Simulation summary

formula, space group, system, functional, remark, result
Y6Al2C, Fm-3m, "(111) surface, 11.1 Å film", HSE06, -, density of states N(E) averaged over approximately E_F ± 0.2 eV 0.490 states/eV per atom
Co2Ni7, "P-31m, #162", "(11-20) surface plane, 8.5-Å-thick slab", PBEsol, -, density of states N(E) averaged over approximately E_F ± 0.2 eV 1.326 states/eV per atom; spin polarization P close to the Fermi level -73.50 %; maximum local spin moment 1.834 Bohr magnetons
Ag2TeS, "Cmc2_1, #36", -, SG4, -, density of states N(E) averaged over approximately E_F ± 0.2 eV 0.144 states/eV per atom
Y6C2NTe3, -, "(010) slab, ~11 Å slab cut parallel to {11-20} of the hexagonal parent structure, with S occupying the outermost Te sites", HSE06, -, density of states N(E) averaged over approximately E_F ± 0.2 eV 0.390 states/eV per atom
Y2Pt2In3, "C2/m, #12", "(001) surface plane, 13.6-Å-thick slab", HISS, -, density of states N(E) averaged over approximately E_F ± 0.2 eV 0.438 states/eV per atom
Fe13Si2, "C2/m, #12", "(100) surface plane, 11.3-Å-thick slab", TASK, -, density of states N(E) averaged over approximately E_F ± 0.2 eV 0.538 states/eV per atom; spin polarization P close to the Fermi level -46.40 %; maximum local spin moment 3.059 Bohr magnetons
AuSn2, C2/c, "(001) surface, 4.3 Å film", HISS, -, density of states N(E) averaged over approximately E_F ± 0.2 eV 0.357 states/eV per atom
MgTiZn2, -, "(110) slab, about 9 Å thick, with aluminum in place of the outermost magnesium", HISS, -, density of states N(E) averaged over approximately E_F ± 0.2 eV 0.381 states/eV per atom
W4B3, "C2/m, #12", -, WC, -, density of states N(E) averaged over approximately E_F ± 0.2 eV 0.447 states/eV per atom
Ta5Sn, -, "(010) slab, t_film ≈ 14 Å, surface ∥ parent {110}_cubic, outermost Ta → V", HSE06, -, density of states N(E) averaged over approximately E_F ± 0.2 eV 0.430 states/eV per atom; spin polarization P close to the Fermi level -18.71 %; maximum local spin moment 2.666 Bohr magnetons
Hf5ZrRu6, "Cmmm, #65", "(010) surface plane, 13.6-Å-thick slab", PBEsol, -, density of states N(E) averaged over approximately E_F ± 0.2 eV 0.534 states/eV per atom
Sr4Ag, "Fdd2, #43", "(010) surface plane, 7.5-Å-thick slab", r²SCAN, -, density of states N(E) averaged over approximately E_F ± 0.2 eV 0.891 states/eV per atom
Au2Ag7Ga2, "C2/m, #12", "(010) surface plane, 4.0-Å-thick slab", HSEsol, doubtful, density of states N(E) averaged over approximately E_F ± 0.2 eV 0.316 states/eV per atom
MgCo5Ga4, "P4/mmm, #123", "(110) surface plane, 6.1-Å-thick slab", HSE06, -, density of states N(E) averaged over approximately E_F ± 0.2 eV 0.222 states/eV per atom; spin polarization P close to the Fermi level 26.55 %; maximum local spin moment 1.740 Bohr magnetons
Y3PSe2, "P-3m1, #164", "(10-10) surface plane, 13.8-Å-thick slab", HSE06, -, density of states N(E) averaged over approximately E_F ± 0.2 eV 0.312 states/eV per atom
Pt5Ni4Cu, P4/mmm, -, r²SCAN, -, density of states N(E) averaged over approximately E_F ± 0.2 eV 0.908 states/eV per atom; spin polarization P close to the Fermi level -59.08 %; maximum local spin moment 1.013 Bohr magnetons
RbDyO2, R-3m, -, HSE06, -, density of states N(E) averaged over approximately E_F ± 0.2 eV 0.558 states/eV per atom; spin polarization P close to the Fermi level -100 %; maximum local spin moment 4.919 Bohr magnetons
NiTeS2, "R-3m, #166", "(11-20) surface plane, 5.1-Å-thick slab", r²SCAN, -, density of states N(E) averaged over approximately E_F ± 0.2 eV 0.552 states/eV per atom
Y6Ru5Ag, -, "(001) film, about 7 Å thick ({110} on the underlying cubic axes), with Fe for the outermost Ru", r²SCAN, -, density of states N(E) averaged over approximately E_F ± 0.2 eV 0.877 states/eV per atom; spin polarization P close to the Fermi level -34.41 %; maximum local spin moment 2.758 Bohr magnetons
Al2B3As3Sb2, "Imm2, #44", -, PBEsol, -, density of states N(E) averaged over approximately E_F ± 0.2 eV 0.219 states/eV per atom
BaTeSe, "Imm2, #44", -, r²SCAN, -, density of states N(E) averaged over approximately E_F ± 0.2 eV 0.195 states/eV per atom
Hf2GaC, "R-3m, #166", "(11-20) surface plane, 6.5-Å-thick slab", r²SCAN+SOC, doubtful, density of states N(E) averaged over approximately E_F ± 0.2 eV 0.628 states/eV per atom
HfTaNb2C4, "R3m, #160", "(11-20) surface plane, 7.9-Å-thick slab", r²SCAN, -, density of states N(E) averaged over approximately E_F ± 0.2 eV 0.322 states/eV per atom
NiWP2, "P6_3/mmc, #194", -, r²SCAN, -, density of states N(E) averaged over approximately E_F ± 0.2 eV 0.252 states/eV per atom